| compound | system | theory | remark | transition level above valence band of 4H-SiC (+1/0) [eV] |
|---|---|---|---|---|
| substitutional C at the Si site near the interface between SiO<sub>2</sub> and the polar faces of 4H-SiC | a-SiO<sub>2</sub>/4H-SiC(0001) Si-face, interface 1, 2.1 Å into the a-SiO<sub>2</sub>, site bonded to 4 O | DFT-r2SCAN | one site in one model; one charge is only metastable; includes a wider rearrangement of the stack; the same calculation in HSE06 missed its lab check | -1.57 |